Simulation summary

| Crystal | Space group | System | Method | Remark | Core-level W 4f binding-energy shift (relative to the perfect crystal) [eV] | Initial-state part of the W 4f shift (relative to the perfect crystal) [eV] | Final-state (screening) part of the W 4f shift (relative to the perfect crystal) [eV] |
|---|---|---|---|---|---|---|---|
| 2H-WSe₂ | #194 | defect pair of a nitrogen substitutional on selenium and an oxygen substitutional on selenium, 2H polytype, at the measured lattice, charge -1, atom: W with 1 N at 2.02 Å, 1 O at 2.09 Å and 4 Se at 2.54 to 2.55 Å, 2.0 Å from the defect | r2SCAN ΔSCF | such values missed their lab check, which had only other elements | -0.07 | -0.15 | 0.08 |